Computed values

zirconium gallium antimonide (Zr₂GaSb₃) (space group P4̄m2, #115), Sn_Ga defect, site fraction 1/4
functional: HSE06
density of states within about 0.4 eV of the Fermi level: 0.285 states/eV per atom